DFT results

clean CoSi$_{2}$(111) with the surface stacking sequence Si/Co/Si, Si atom (in Br2Si; bonded to 2 Br, and to Co and Si of the surface) of reacted SiBr4 (split into Br2Si (on Co and Si) and 2 × Br (on Co and Si)), adsorbed at an areal density of 0.91/nm² by r²SCAN+rVV10 (remark: other products may be lower) -> shortest bond length Si-Br 2.22 Å, longest bond length Si-Br 2.27 Å, bond length Si-Co (to the surface) 2.23 Å, bond length Si-Si (to the surface) 2.37 Å, height above the adsorbate-free surface's top heavy atom 1.7 Å